First-principles data

Y₂Zr₃Rh₂ (space group C2/m)
functional: DFT (r2SCAN)
interband ε2 (0.5 eV): 77
interband ε2 (0.75 eV): 55
interband ε2 (1 eV): 41
interband ε2 (1.25 eV): 34
interband ε2 (1.5 eV): 26
interband ε2 (2 eV): 21

NbPt2Cu (space group I4/mmm)
functional: DFT (r2SCAN)
interband ε2 (0.5 eV): 47
interband ε2 (0.75 eV): 38
interband ε2 (1 eV): 34
interband ε2 (1.25 eV): 31
interband ε2 (1.5 eV): 24
interband ε2 (2 eV): 21

NiPtGa₆ (space group C2/m)
functional: DFT (r2SCAN)
interband ε2 (0.5 eV): 88
interband ε2 (0.75 eV): 61
interband ε2 (1 eV): 39
interband ε2 (1.25 eV): 36
interband ε2 (1.5 eV): 32
interband ε2 (2 eV): 20

LaZn2Al6 (space group P4/mmm)
functional: DFT (r2SCAN)
interband ε2 (0.5 eV): 119
interband ε2 (0.75 eV): 70
interband ε2 (1 eV): 58
interband ε2 (1.25 eV): 48
interband ε2 (1.5 eV): 46
interband ε2 (2 eV): 42

Li₆LaPd₂ (space group P4/mmm)
functional: DFT (r2SCAN)
interband ε2 (0.5 eV): 78
interband ε2 (0.75 eV): 43
interband ε2 (1 eV): 30
interband ε2 (1.25 eV): 14
interband ε2 (1.5 eV): 8.5
interband ε2 (2 eV): 5.7

SrCu (space group Pnma)
functional: DFT (r2SCAN)
interband ε2 (3 eV): 5.2
interband ε2 (5 eV): 2.0

Ti₃O (space group P-31c)
functional: DFT (r2SCAN)
interband ε2 (3 eV): 15
interband ε2 (5 eV): 6.8

YNiGaAl₃ (space group Cmcm)
functional: DFT (r2SCAN)
interband ε2 (3 eV): 19
interband ε2 (5 eV): 8.2